Task: estimate the r2SCAN result for the (10-10) surface of Ti3Rh2In3 in P-62m (ending in TiIn over In).
Answer: E_vac − EF 4.13 eV

Task: estimate the r2SCAN result for the intermetallic Ni5Al3 (001) surface in Cmmm, No. 65 (terminated by Ni3Al over Ni2Al2).
Answer: E_vac − EF 4.72 eV

Q: What does r2SCAN give for the (0001) surface of hafnium cobalt phosphide (Hf2Co12P7) in P-6, No. 174 (terminated by HfCo6P4 over HfCo6P3)?
A: The E_vac − EF is 4.71 eV.

Q: What does r2SCAN give for the (010) surface of Sc2Ni3Pt3 in Pmmm (ending in Ni2Pt2 over Sc2NiPt)?
A: The E_vac − EF is 4.76 eV.

Task: estimate the r2SCAN result for the (103) surface of SrAu4Al8Si in P4mm (ending in Al over Al and Au).
Answer: E_vac − EF 3.90 eV

Q: What does r2SCAN give for the intermetallic Rh2AuSn4 (0001) surface in R-3m, No. 166 (terminated by Sn over Rh)?
A: The E_vac − EF is 4.10 eV.

Task: estimate the r2SCAN result for the intermetallic BaPt2 (110) surface in Fd-3m, No. 227 (terminated by Pt over BaPt).
Answer: E_vac − EF 3.94 eV

Task: estimate the r2SCAN result for the (100) surface of palladium selenide (Pd7Se2) in P21/c, No. 14 (terminated by Pd over Se).
Answer: E_vac − EF 4.93 eV

Task: estimate the r2SCAN result for the intermetallic Y4MgAg2Zn (10-11) surface in R-3m, No. 166 (terminated by Y over Ag, Y and Zn).
Answer: E_vac − EF 3.07 eV

Task: estimate the r2SCAN result for the (11-21) surface of BaAu5 in P6/mmm (ending in BaAu4 over Au).
Answer: E_vac − EF 3.73 eV

Q: What does r2SCAN give for the intermetallic Mo5Al22 (110) surface in Fdd2, No. 43 (terminated by Mo (out of MoAl) over 2 Al (out of 5 Al), 2 Al (out of MoAl3), Mo (out of MoAl3), 3 Al, half a layer of Al and 2 Mo)?
A: The E_vac − EF is 4.24 eV.

Q: What does r2SCAN give for the cubic Laves phase EuAl2 (100) surface (terminated by Eu over 2 Al)?
A: The E_vac − EF is 2.40 eV.

Q: What does r2SCAN give for the (001) surface of praseodymium rhodium phosphide (PrRh2P2) in P4/nmm, No. 129 (terminated by P over 2 Rh)?
A: The E_vac − EF is 4.83 eV.

Task: estimate the r2SCAN result for the ThCr2Si2-type PuCo2Si2 (101) surface (terminated by Pu over Co).
Answer: E_vac − EF 2.39 eV

Q: What does r2SCAN give for the (0001) surface of magnesium silicide (Mg15Si) in P-6m2, No. 187 (terminated by Mg over 3 Mg)?
A: The E_vac − EF is 3.76 eV.

Q: What does r2SCAN give for the intermetallic CuAuAl4 (100) surface in P4/mmm, No. 123 (terminated by AuAl2 over CuAl2)?
A: The E_vac − EF is 4.68 eV.

Task: estimate the r2SCAN result for the (0001) surface of calcium gallium germanide (CaGaGe) in P63/mmc, No. 194 (terminated by Ca over Ga).
Answer: E_vac − EF 2.83 eV

Q: What does r2SCAN give for the (10-11) surface of tantalum nickel phosphide (TaNiP8) in P-31c, No. 163 (terminated by half a layer of P over P)?
A: The E_vac − EF is 4.66 eV.

Q: What does r2SCAN give for the (101) surface of barium iridium germanide (BaIrGe3) in I4mm, No. 107 (terminated by Ge over Ge and Ir)?
A: The E_vac − EF is 4.68 eV.

Task: estimate the r2SCAN result for the intermetallic Mg6Pd (001) surface in Cmcm, No. 63 (terminated by Mg over 2 Mg).
Answer: E_vac − EF 3.83 eV

Q: What does r2SCAN give for the (0001) surface of BaAg5 in P6/mmm (ending in BaAg2 over 3 Ag)?
A: The E_vac − EF is 2.92 eV.

Q: What does r2SCAN give for the (210) surface of ZrVP in Pnma (ending in P over Zr)?
A: The E_vac − EF is 3.93 eV.

Task: estimate the r2SCAN result for the (101) surface of barium palladium silicide (BaPdSi3) in I4mm, No. 107 (terminated by Ba over Si and Si).
Answer: E_vac − EF 1.70 eV

Q: What does r2SCAN give for the intermetallic Ta4MoFe (001) surface in P4/mmm, No. 123 (terminated by Ta over Fe)?
A: The E_vac − EF is 4.30 eV.

Q: What does r2SCAN give for the intermetallic Sc2PdCu (100) surface in P4/mmm, No. 123 (terminated by 2 Sc over PdCu)?
A: The E_vac − EF is 3.48 eV.

Q: What does r2SCAN give for the intermetallic La5Ru3Al2 (110) surface in I213, No. 199 (terminated by LaAl over La)?
A: The E_vac − EF is 3.20 eV.

Task: estimate the r2SCAN result for the beta-molybdenum disilicide (10-10) surface (terminated by Mo over 2 Si).
Answer: E_vac − EF 3.77 eV
In experiments on MoSi2 (I4/mmm), the work function is 4.5 eV (approximate mid-value of reported values).

Task: estimate the r2SCAN result for the Sc4SiSe3 (001) surface in I4/mmm, No. 139 (terminated by Sc over 2 Se).
Answer: E_vac − EF 2.99 eV

Q: What does r2SCAN give for the FeTi2(PO4)3 (10-11) surface in R-3c, No. 167 (terminated by half a layer of PO2 over O)?
A: The E_vac − EF is 5.80 eV.

Task: estimate the r2SCAN result for the intermetallic ScCuAu (001) surface in I4mm, No. 107 (terminated by Sc over Au).
Answer: E_vac − EF 3.35 eV

Q: What does r2SCAN give for the intermetallic La12YSn3 (001) surface in P4/mmm, No. 123 (terminated by 2 La over LaSn, 2 La and LaSn)?
A: The E_vac − EF is 3.31 eV.

Task: estimate the r2SCAN result for the Sc5Ge3S (11-22) surface in P63/mcm, No. 193 (terminated by Ge over 2 Sc).
Answer: E_vac − EF 3.72 eV